When an O vacancy with added H near the interface of orthorhombic Hf0.5Zr0.5O2(100) on amorphous SiO2 (at a depth of 0.7 Å in orthorhombic Hf0.5Zr0.5O2, measured from interface 1) is calculated with TASK (remark: one site in one model; the passivant doesn't stay bonded at the defect; includes a wider rearrangement of the stack; its depth differs with its charge; the same calculation in HSE06 missed its lab check), the (+3/+1) charge transition level above the VBM of orthorhombic Hf0.5Zr0.5O2 is 2.77 eV.